We ran r²SCAN on YCo₂In (#51) and found that its specific surface energy of the easiest face in its most favourable termination is 0.90 J/m² and its work function Φ for the most stable facet and termination is 3.98 eV.

When Mn2GeC (P63/mmc) is calculated with r2SCAN+rVV10, the specific surface energy of the easiest face in its most favourable termination is 1.68 J/m² and the work function Φ for the most stable facet and termination is 4.33 eV.

When KPtSn₂ (#63) is calculated with r²SCAN, the specific surface energy of the easiest face in its most favourable termination is 0.22 J/m² and the work function Φ for the most stable facet and termination is 2.03 eV.

When ScHfB4 (Pmmm) is calculated with r²SCAN, the specific surface energy of the easiest face in its most favourable termination is 2.85 J/m².

When Sc₄Bi₃Te (#65) is calculated with r²SCAN, the specific surface energy of the easiest face in its most favourable termination is 0.45 J/m² and the work function Φ for the most stable facet and termination is 3.76 eV.

We ran r²SCAN on SrSn (Cmcm) and found that its specific surface energy of the easiest face in its most favourable termination is 0.39 J/m² and its work function Φ for the most stable facet and termination is 2.01 eV.

When copper(II) hexafluorotitanate (#2) is calculated with r2SCAN+rVV10, the specific surface energy of the easiest face in its most favourable termination is 0.32 J/m².

When layered perovskite distrontium ruthenate is calculated with r²SCAN, the specific surface energy of the easiest face in its most favourable termination is 0.78 J/m² and the work function Φ for the most stable facet and termination is 2.39 eV.

We ran r2SCAN+rVV10 on BeSnSb₂ (#122) and found that its specific surface energy of the easiest face in its most favourable termination is 0.64 J/m².

When CuAsSe (Pnma) is calculated with r²SCAN, the specific surface energy of the easiest face in its most favourable termination is 0.37 J/m².

We ran r²SCAN on Ti₆CN (#163) and found that its specific surface energy of the easiest face in its most favourable termination is 2.11 J/m² and its work function Φ for the most stable facet and termination is 3.98 eV.

We ran r2SCAN+rVV10 on ScAlB₄ (#191) and found that its specific surface energy of the easiest face in its most favourable termination is 1.52 J/m² and its work function Φ for the most stable facet and termination is 4.82 eV.

We ran r²SCAN on ScTiO (#156) and found that its specific surface energy of the easiest face in its most favourable termination is 1.20 J/m² and its work function Φ for the most stable facet and termination is 3.23 eV.

When Hf₄GaC₂ (#194) is calculated with r²SCAN, the specific surface energy of the easiest face in its most favourable termination is 1.91 J/m² and the work function Φ for the most stable facet and termination is 4.69 eV.

When Zr₅O₂N (#15) is calculated with r²SCAN, the specific surface energy of the easiest face in its most favourable termination is 1.76 J/m² and the work function Φ for the most stable facet and termination is 2.67 eV.

When TiAl2Si (I4/mmm) is calculated with r²SCAN, the specific surface energy of the easiest face in its most favourable termination is 1.28 J/m² and the work function Φ for the most stable facet and termination is 4.26 eV.

When HfGaGe (Cmcm) is calculated with r²SCAN, the specific surface energy of the easiest face in its most favourable termination is 1.17 J/m².

When Mn₃Co₄Ga (#139) is calculated with r²SCAN, the specific surface energy of the easiest face in its most favourable termination is 0.96 J/m² and the work function Φ for the most stable facet and termination is 3.79 eV.

We ran r²SCAN on Sc₃NiC₄ (#71) and found that its specific surface energy of the easiest face in its most favourable termination is 1.57 J/m² and its work function Φ for the most stable facet and termination is 3.38 eV.

When HfWSi (Pnma) is calculated with r²SCAN, the specific surface energy of the easiest face in its most favourable termination is 2.42 J/m².

We ran r²SCAN on Ti2TcAl (Fm-3m) and found that its specific surface energy of the easiest face in its most favourable termination is 2.12 J/m² and its work function Φ for the most stable facet and termination is 4.54 eV.

We ran r2SCAN+rVV10 on Y₄Pd₃Si (#25) and found that its specific surface energy of the easiest face in its most favourable termination is 1.30 J/m².

We ran r²SCAN on NiRh₄Ge₂ (#166) and found that its specific surface energy of the easiest face in its most favourable termination is 1.39 J/m² and its work function Φ for the most stable facet and termination is 4.71 eV.

We ran r²SCAN on Zr₂MoIn (#123) and found that its specific surface energy of the easiest face in its most favourable termination is 1.28 J/m².

When Fe4CoAlB2 (I4/mcm) is calculated with r²SCAN, the specific surface energy of the easiest face in its most favourable termination is 2.01 J/m² and the work function Φ for the most stable facet and termination is 3.99 eV.

We ran r²SCAN on Zr₂Fe₇ (#12) and found that its specific surface energy of the easiest face in its most favourable termination is 2.17 J/m² and its work function Φ for the most stable facet and termination is 4.58 eV.

We ran r²SCAN on Mn₃Al₂Ge (#12) and found that its specific surface energy of the easiest face in its most favourable termination is 0.99 J/m² and its work function Φ for the most stable facet and termination is 4.29 eV.

We ran r²SCAN on γ-Nb4N3 (I4/mmm) and found that its specific surface energy of the easiest face in its most favourable termination is 1.76 J/m² and its work function Φ for the most stable facet and termination is 3.10 eV.

When L12 Ni₃Ge is calculated with r²SCAN, the specific surface energy of the easiest face in its most favourable termination is 1.81 J/m² and the work function Φ for the most stable facet and termination is 4.90 eV.

When Zr₃SiO (#63) is calculated with r²SCAN, the specific surface energy of the easiest face in its most favourable termination is 1.59 J/m² and the work function Φ for the most stable facet and termination is 3.08 eV.

We ran r2SCAN+rVV10 on Ag₇Sn (#225) and found that its specific surface energy of the easiest face in its most favourable termination is 0.83 J/m².

We ran r2SCAN+rVV10 on Sb₄Te₃ (#166) and found that its specific surface energy of the easiest face in its most favourable termination is 0.14 J/m² and its work function Φ for the most stable facet and termination is 4.47 eV.